Simulation summary

trigonal InAl₂P₃ (space group P3m1) by rVV10 -> formation energy from the elements 0.12 eV atom⁻¹
orthorhombic gold(III) oxide (Au₂O₃) (space group Fdd2) by MACE-MPA-0 (machine-learned potential) -> formation energy from the elements -0.18 eV atom⁻¹ [experimental value: formation enthalpy -12.98 kJ/mol, or -0.02691 eV/atom (298 K)]
monoclinic GaAlSe₃ (space group Cc) by MACE-MPA-0 (machine-learned potential) -> formation energy from the elements -0.73 eV atom⁻¹
monoclinic InGa₂Al₃P₆ (space group Cm) by DFT (PBEsol) -> formation energy from the elements -0.45 eV atom⁻¹
MnFeGaBi (space group Pmn21) by DFT (PBEsol) -> formation energy from the elements 0.17 eV atom⁻¹
Ag3Cd (space group P63/mmc) by DFT (PBEsol) -> formation energy from the elements -0.05 eV atom⁻¹
monoclinic NbWMoS₆ (space group Cm) by PBE+D3(BJ) -> formation energy from the elements -1.06 eV atom⁻¹
tetragonal lutetium nickel borocarbide (LuNi₂B₂C) (space group I4/mmm) by DFT (PBEsol) -> formation energy from the elements -0.54 eV atom⁻¹